DFT results

compound, space group, system, functional, "distance from the P atom to its nearest neighbour, Zn (charge +1) [Å]", displacement of the P atom from the lattice site (charge +1) [Å], "distance from the P atom to its nearest neighbour, Zn (charge 0) [Å]", displacement of the P atom from the lattice site (charge 0) [Å]
Zn4SeS3, "P-43m, #215", "P_S center, an ordered alloy", DFT-HSE06, 2.31, 0.78, 2.32, 0.08